DFT results

According to PBEsol ΔSCF on r2SCAN+rVV10 geometries, a surface Zr atom (bonded to 6 O, and to Cl of the adsorbate; 1.5 Å below the adsorbate-free surface's top heavy atom; one of 2 alike) beside intact adsorbed HfCp2Cl2 on hydroxylated monoclinic ZrO$_{2}$ ($\bar{1}$11) facet with 4.5 μ-OH groups per nm² (coverage = 0.75/nm2) (remark: its lab check passed, but had no case like this; partly dissociated, with a bond stretched by over 18%; at best metastable, as a reacted form is lower; a bond of the surface opens; less sure for a transition metal in a compound) has a core-level Zr 3d5/2 binding-energy shift (relative to the substrate's own line) of 0.09 eV.

At the r2SCAN ΔSCF on r2SCAN+rVV10 geometries level, a Zr atom (in Cl2Zr; bonded to 2 Cl, and to 3 O of the surface) of the adsorbed product of the step O-H* + O-ZrCl3* → (O)2ZrCl2* + HCl (earlier: ZrCl4 binds at O-H and loses Cl as HCl) on hydroxylated α-Al$_{2}$O$_{3}$ (0001) facet with bridge-bonded OH at a surface concentration of 15.3/nm² (coverage = 0.73/nm2) (remark: not checked against measurements; the product may have lower forms; less sure for a transition metal in a compound) shows a core-level Zr 3d5/2 binding-energy shift (relative to Zr bonded to 4 Cl in gaseous ZrCl4) of -3.42 eV, an initial-state part of the Zr 3d5/2 shift (relative to Zr bonded to 4 Cl in gaseous ZrCl4) of -2.66 eV and a final-state (screening) part of the Zr 3d5/2 shift (relative to Zr bonded to 4 Cl in gaseous ZrCl4) of -0.76 eV.